When In2 Mo1 Ti3 (P4/mmm) is calculated with r2SCAN, the basal-plane resistivity due to electron-phonon scattering at 300 K is 81.12 micro-ohm cm, the electron-phonon coupling constant λ is 0.641 and the electronic mean free path at T = 300 K is 3.673 nm.
When TiPt3 (I4/mmm) is calculated with r2SCAN, the basal-plane resistivity due to electron-phonon scattering at 300 K is 25.36 micro-ohm cm, the ρph(300 K) along c is 13.89 micro-ohm cm, the electron-phonon coupling constant λ is 0.294 and the electronic mean free path at T = 300 K is 8.482 nm.
We ran r2SCAN on CaPdSi (P4/nmm) and found that its basal-plane resistivity due to electron-phonon scattering at 300 K is 25.75 micro-ohm cm, its ρph(300 K) along c is 63.58 micro-ohm cm, its electron-phonon coupling constant λ is 0.548 and its electronic mean free path at T = 300 K is 4.665 nm.
When PtAuAg2 (P-6m2) is calculated with r2SCAN, the basal-plane resistivity due to electron-phonon scattering at 300 K is 3.363 micro-ohm cm, the ρph(300 K) along c is 4.708 micro-ohm cm, the electron-phonon coupling constant λ is 0.220 and the electronic mean free path at T = 300 K is 31.31 nm.
We ran PBEsol on Ag2 Cu1 Mg3 (P4/mmm) (using the Mg3AuAg2 cell parameters) and found that its basal-plane resistivity due to electron-phonon scattering at 300 K is 4.793 micro-ohm cm, its ρph(300 K) along c is 5.268 micro-ohm cm, its electron-phonon coupling constant λ is 0.288 and its electronic mean free path at T = 300 K is 19.86 nm.
We ran PBEsol on Pt3 Zn1 (I4/mmm) and found that its basal-plane resistivity due to electron-phonon scattering at 300 K is 32.05 micro-ohm cm, its ρph(300 K) along c is 38.66 micro-ohm cm, its electron-phonon coupling constant λ is 0.542 and its electronic mean free path at T = 300 K is 3.588 nm.
We ran r2SCAN on N3 Ta1 Ti2 (R32) and found that its basal-plane resistivity due to electron-phonon scattering at 300 K is 40.11 micro-ohm cm, its ρph(300 K) along c is 66.04 micro-ohm cm, its electron-phonon coupling constant λ is 0.809 and its electronic mean free path at T = 300 K is 2.122 nm.
When Al3 Co1 Ni1 Ru1 (P4mm) (under biaxial strain of +1% in the (001) plane) is calculated with PBEsol, the basal-plane resistivity due to electron-phonon scattering at 300 K is 9.712 micro-ohm cm, the ρph(300 K) along c is 11.16 micro-ohm cm, the electron-phonon coupling constant λ is 0.144 and the electronic mean free path at T = 300 K is 20.39 nm.
We ran r2SCAN on Au1 Cu2 Zn5 (I4/mmm) (using the Pd5AuCu2 cell parameters) (remark: doubtful) and found that its basal-plane resistivity due to electron-phonon scattering at 300 K is 7.239 micro-ohm cm, its electron-phonon coupling constant λ is 0.458 and its electronic mean free path at T = 300 K is 12.94 nm.
We ran r2SCAN on Au5InSb (P4/mmm) and found that its basal-plane resistivity due to electron-phonon scattering at 300 K is 22.57 micro-ohm cm, its ρph(300 K) along c is 25.15 micro-ohm cm, its electron-phonon coupling constant λ is 0.830 and its electronic mean free path at T = 300 K is 5.540 nm.
We ran r2SCAN on Al3 Cu1 Ni1 Ru1 (P4mm) and found that its basal-plane resistivity due to electron-phonon scattering at 300 K is 11.59 micro-ohm cm, its ρph(300 K) along c is 15.64 micro-ohm cm, its electron-phonon coupling constant λ is 0.330 and its electronic mean free path at T = 300 K is 10.65 nm.
When YTiSi (P4/nmm) is calculated with r2SCAN, the basal-plane resistivity due to electron-phonon scattering at 300 K is 53.31 micro-ohm cm, the ρph(300 K) along c is 113.7 micro-ohm cm, the electron-phonon coupling constant λ is 0.362 and the electronic mean free path at T = 300 K is 3.207 nm.
When Hf1 Ni2 Si2 (I4/mmm) (ε_[001] = +1%, uniaxial) is calculated with r2SCAN, the basal-plane resistivity due to electron-phonon scattering at 300 K is 15.65 micro-ohm cm, the ρph(300 K) along c is 8.303 micro-ohm cm, the electron-phonon coupling constant λ is 0.295 and the electronic mean free path at T = 300 K is 8.889 nm.
In experiments on Au0.5Pt0.5 (alloy), the resistivity is 43.5 μΩ cm (quenched single-phase solid solution, approximate maximum near 50% Au). We ran r2SCAN on Au1 Pt1 (R-3m) and found that its basal-plane resistivity due to electron-phonon scattering at 300 K is 4.622 micro-ohm cm, its ρph(300 K) along c is 3.238 micro-ohm cm, its electron-phonon coupling constant λ is 0.218 and its electronic mean free path at T = 300 K is 26.79 nm.
When Ag2 Al1 Cu5 (I4/mmm) (using the Ag2Zn5Al cell parameters) is calculated with PBEsol, the basal-plane resistivity due to electron-phonon scattering at 300 K is 7.483 micro-ohm cm, the ρph(300 K) along c is 7.977 micro-ohm cm, the electron-phonon coupling constant λ is 0.337 and the electronic mean free path at T = 300 K is 13.09 nm.
We ran r2SCAN on SrMgCu (P4/nmm) and found that its basal-plane resistivity due to electron-phonon scattering at 300 K is 12.47 micro-ohm cm, its ρph(300 K) along c is 37.70 micro-ohm cm, its electron-phonon coupling constant λ is 0.369 and its electronic mean free path at T = 300 K is 9.579 nm.
When C5 Ta2 V2 W1 (P3m1) is calculated with PBEsol (remark: doubtful), the basal-plane resistivity due to electron-phonon scattering at 300 K is 56.59 micro-ohm cm, the ρph(300 K) along c is 304.4 micro-ohm cm, the electron-phonon coupling constant λ is 1.387 and the electronic mean free path at T = 300 K is 1.406 nm.
We ran r2SCAN on Cu2 Ge2 Y1 (I4/mmm) and found that its basal-plane resistivity due to electron-phonon scattering at 300 K is 13.52 micro-ohm cm, its ρph(300 K) along c is 15.45 micro-ohm cm, its electron-phonon coupling constant λ is 0.282 and its electronic mean free path at T = 300 K is 13.85 nm.
When Ga3 La1 Pd2 (P6/mmm) (using the LaCu2Ga3 cell parameters) is calculated with r2SCAN, the basal-plane resistivity due to electron-phonon scattering at 300 K is 18.91 micro-ohm cm, the ρph(300 K) along c is 18.50 micro-ohm cm, the electron-phonon coupling constant λ is 0.584 and the electronic mean free path at T = 300 K is 6.562 nm.
We ran PBEsol on C1 Sc1 Te1 Y1 (P-6m2) (using the YScCSe cell parameters) and found that its basal-plane resistivity due to electron-phonon scattering at 300 K is 22.46 micro-ohm cm, its electron-phonon coupling constant λ is 0.212 and its electronic mean free path at T = 300 K is 11.26 nm.
We ran r2SCAN on D022 MoNi3 (I4/mmm) and found that its basal-plane resistivity due to electron-phonon scattering at 300 K is 14.63 micro-ohm cm, its ρph(300 K) along c is 60.04 micro-ohm cm, its electron-phonon coupling constant λ is 0.387 and its electronic mean free path at T = 300 K is 5.142 nm.
We ran r2SCAN on Mo3 V2 (R-3m) and found that its basal-plane resistivity due to electron-phonon scattering at 300 K is 7.045 micro-ohm cm, its ρph(300 K) along c is 8.209 micro-ohm cm, its electron-phonon coupling constant λ is 0.267 and its electronic mean free path at T = 300 K is 12.24 nm.
We ran r2SCAN on Ba2 O4 Sc1 (I4/mmm) (remark: doubtful) and found that its basal-plane resistivity due to electron-phonon scattering at 300 K is 105.5 micro-ohm cm, its ρph(300 K) along c is 51.50 micro-ohm cm, its electron-phonon coupling constant λ is 0.325 and its electronic mean free path at T = 300 K is 2.986 nm.
We ran PBEsol on Sb1 Sc1 Sr1 (P4/nmm) (remark: doubtful) and found that its basal-plane resistivity due to electron-phonon scattering at 300 K is 98.73 micro-ohm cm, its ρph(300 K) along c is 137.1 micro-ohm cm, its electron-phonon coupling constant λ is 0.351 and its electronic mean free path at T = 300 K is 3.245 nm.